{"formula": "matlockite-type CaHCl", "xc": "QSGW", "least direct gap by QSGW [eV]": 7.18}